r2SCAN + T-matrix and Boltzmann transport run on cubic diindium trioxide, Au substituting for In, 1 × 10²⁰ cm⁻³ neutral defects on S6 indium sites (remark: this method missed its lab check) finished: average phonon-defect scattering rate at 0.5 THz due to the mass difference only = 0.0083 ns⁻¹, average phonon-defect scattering rate at 1 THz due to the mass difference only = 0.15 ns⁻¹, average phonon-defect scattering rate at 1.5 THz due to the mass difference only = 1.0 ns⁻¹, average phonon-defect scattering rate at 2 THz due to the mass difference only = 5.7 ns⁻¹, average phonon-defect scattering rate at 3 THz due to the mass difference only = 35 ns⁻¹, average phonon-defect scattering rate at 4 THz due to the mass difference only = 28 ns⁻¹
PBEsol (partly with r2SCAN force constants) + T-matrix and Boltzmann transport run on corundum-type gallium sesquioxide, C substituting for O, defect charge -1, spin moment 1 μ_B, 1×10²⁰ defects per cm³, phonon-electron scattering not included (remark: the same calculation in r2SCAN missed its lab check on dopants that give free carriers; leaves out scattering by the defect's spin or reorientation; the change in the bonds probably reaches beyond the atoms calculated) finished: average phonon-defect scattering rate at 1.5 THz due to the mass difference only = 0.00078 ns⁻¹, average phonon-defect scattering rate at 2 THz due to the mass difference only = 0.0023 ns⁻¹, average phonon-defect scattering rate at 3 THz due to the mass difference only = 0.010 ns⁻¹, average phonon-defect scattering rate at 4 THz due to the mass difference only = 0.020 ns⁻¹, average phonon-defect scattering rate at 6 THz due to the mass difference only = 0.016 ns⁻¹, average phonon-defect scattering rate at 8 THz due to the mass difference only = 0.70 ns⁻¹
HSE06 (partly with r2SCAN force constants) + T-matrix and Boltzmann transport run on boron nitride (F-43m), Zr substituting for B, charge-neutral paramagnetic centers with 1 unpaired electron, N_def = 1×10^20 cm^-3 (remark: the same calculation in r2SCAN missed its lab check; leaves out scattering by the defect's spin or reorientation; from a small supercell, whose images affect the defect strongly; the force constants are rough) finished: average phonon-defect scattering rate at 3 THz due to the mass difference only = 1.2 ns⁻¹, average phonon-defect scattering rate at 4 THz due to the mass difference only = 5.2 ns⁻¹, average phonon-defect scattering rate at 6 THz due to the mass difference only = 96 ns⁻¹, average phonon-defect scattering rate at 8 THz due to the mass difference only = 620 ns⁻¹, average phonon-defect scattering rate at 12 THz due to the mass difference only = 86 ns⁻¹, average phonon-defect scattering rate at 16 THz due to the mass difference only = 62 ns⁻¹
r2SCAN + T-matrix and Boltzmann transport run on elemental silicon-I, I at a substitutional site, defect charge +2, spin moment 1 μ_B, 1×10²⁰ defects per cm³, phonon-electron scattering not included (remark: this method missed its lab check on dopants that give free carriers; leaves out scattering by the defect's spin or reorientation) finished: average phonon-defect scattering rate at 1 THz due to the mass difference only = 0.39 ns⁻¹, average phonon-defect scattering rate at 1.5 THz due to the mass difference only = 2.8 ns⁻¹, average phonon-defect scattering rate at 2 THz due to the mass difference only = 16 ns⁻¹, average phonon-defect scattering rate at 3 THz due to the mass difference only = 330 ns⁻¹, average phonon-defect scattering rate at 4 THz due to the mass difference only = 88 ns⁻¹, average phonon-defect scattering rate at 6 THz due to the mass difference only = 63 ns⁻¹
HSE06 (partly with r2SCAN force constants) + T-matrix and Boltzmann transport run on wurtzite zinc monoxide (P6_3mc), Co substituting for Zn, charge state +1, 4 unpaired electrons, free-carrier scattering neglected, defect concentration 1 × 10²⁰ cm⁻³ (remark: the same calculation in r2SCAN missed its lab check on dopants that give free carriers; leaves out scattering by the defect's spin or reorientation; the change in the bonds probably reaches beyond the atoms calculated; the longest shear waves are probably too slow) finished: average phonon-defect scattering rate at 0.5 THz due to the mass difference only = 0.00011 ns⁻¹, average phonon-defect scattering rate at 1 THz due to the mass difference only = 0.0016 ns⁻¹
r2SCAN + T-matrix and Boltzmann transport run on 4H-SiC (P63mc), Ti on C's site, 4H polytype, hexagonal (h) C site, charge +1, 1 unpaired electron, Ti relaxed off the site, like an interstitial beside a vacancy, no free-carrier scattering, 1e20 defects/cm³ (remark: this method missed its lab check on dopants that give free carriers; leaves out scattering by the defect's spin or reorientation) finished: average phonon-defect scattering rate at 2 THz due to the mass difference only = 0.12 ns⁻¹, average phonon-defect scattering rate at 3 THz due to the mass difference only = 0.72 ns⁻¹, average phonon-defect scattering rate at 4 THz due to the mass difference only = 2.8 ns⁻¹, average phonon-defect scattering rate at 6 THz due to the mass difference only = 28 ns⁻¹, average phonon-defect scattering rate at 8 THz due to the mass difference only = 110 ns⁻¹, average phonon-defect scattering rate at 12 THz due to the mass difference only = 40 ns⁻¹
PBEsol (partly with r2SCAN force constants) + T-matrix and Boltzmann transport run on cubic aluminium antimonide, Co substituting for Al, charge state -1, 3 unpaired electrons, free-carrier scattering neglected, defect concentration 1 × 10²⁰ cm⁻³ (remark: the same calculation in r2SCAN missed its lab check on dopants that give free carriers; leaves out scattering by the defect's spin or reorientation) finished: average phonon-defect scattering rate at 0.5 THz due to the mass difference only = 0.0060 ns⁻¹, average phonon-defect scattering rate at 1 THz due to the mass difference only = 0.15 ns⁻¹, average phonon-defect scattering rate at 1.5 THz due to the mass difference only = 2.8 ns⁻¹, average phonon-defect scattering rate at 2 THz due to the mass difference only = 5.4 ns⁻¹, average phonon-defect scattering rate at 3 THz due to the mass difference only = 1.4 ns⁻¹
HSE06 (partly with r2SCAN force constants) + T-matrix and Boltzmann transport run on wurtzite aluminium nitride (P6_3mc), W substituting for Al, defect charge +2, spin moment 1 μ_B, 1×10²⁰ defects per cm³, phonon-electron scattering not included (remark: the same calculation in r2SCAN missed its lab check on dopants that give free carriers; leaves out scattering by the defect's spin or reorientation; from a small supercell, whose images affect the defect strongly; the force constants are rough) finished: average phonon-defect scattering rate at 2 THz due to the mass difference only = 7.4 ns⁻¹, average phonon-defect scattering rate at 3 THz due to the mass difference only = 130 ns⁻¹, average phonon-defect scattering rate at 4 THz due to the mass difference only = 530 ns⁻¹, average phonon-defect scattering rate at 6 THz due to the mass difference only = 87 ns⁻¹, average phonon-defect scattering rate at 8 THz due to the mass difference only = 58 ns⁻¹, average phonon-defect scattering rate at 12 THz due to the mass difference only = 76 ns⁻¹
HSE06 (partly with r2SCAN force constants) + T-matrix and Boltzmann transport run on zinc-blende InAs (F-43m), H on As's site, neutral, H relaxed off the site, like an interstitial beside a vacancy, 1e20 defects/cm³ (remark: the same calculation in r2SCAN missed its lab check; from a small supercell, whose images affect the defect strongly) finished: average phonon-defect scattering rate at 0.5 THz due to the mass difference only = 0.022 ns⁻¹, average phonon-defect scattering rate at 1 THz due to the mass difference only = 0.41 ns⁻¹, average phonon-defect scattering rate at 1.5 THz due to the mass difference only = 3.8 ns⁻¹, average phonon-defect scattering rate at 2 THz due to the mass difference only = 14 ns⁻¹
HSE06 (partly with r2SCAN force constants) + T-matrix and Boltzmann transport run on IGZO (R3m), Nb substituting for Zn, ordered host, 1×10²⁰ defects per cm³ in charge state +3, excluding free-carrier scattering (remark: the same calculation in r2SCAN missed its lab check on dopants that give free carriers; the real, disordered material conducts heat much less well) finished: average phonon-defect scattering rate at 1.5 THz due to the mass difference only = 0.11 ns⁻¹
HSE06 (partly with r2SCAN force constants) + T-matrix and Boltzmann transport run on monoclinic zirconium(IV) oxide, H substituting for O, 1×10²⁰ defects per cm³ on 3-coordinated O sites, each of charge +1, excluding phonon scattering by free carriers (remark: the same calculation in r2SCAN missed its lab check on dopants that give free carriers; the host's anharmonic force constants fit less well than usual) finished: average phonon-defect scattering rate at 3 THz due to the mass difference only = 0.24 ns⁻¹, average phonon-defect scattering rate at 4 THz due to the mass difference only = 3.3 ns⁻¹, average phonon-defect scattering rate at 6 THz due to the mass difference only = 9.2 ns⁻¹
PBEsol (partly with r2SCAN force constants) + T-matrix and Boltzmann transport run on beta-trisilicon tetranitride, B substituting for Si, charge-neutral paramagnetic centers with 1 unpaired electron, N_def = 1×10^20 cm^-3 (remark: the same calculation in r2SCAN missed its lab check; leaves out scattering by the defect's spin or reorientation; this method makes the pure crystal's conductivity far too high; sensitive to a small gap between the defect's levels) finished: average phonon-defect scattering rate at 2 THz due to the mass difference only = 0.056 ns⁻¹, average phonon-defect scattering rate at 3 THz due to the mass difference only = 0.34 ns⁻¹, average phonon-defect scattering rate at 4 THz due to the mass difference only = 0.77 ns⁻¹, average phonon-defect scattering rate at 6 THz due to the mass difference only = 4.6 ns⁻¹, average phonon-defect scattering rate at 8 THz due to the mass difference only = 16 ns⁻¹, average phonon-defect scattering rate at 12 THz due to the mass difference only = 25 ns⁻¹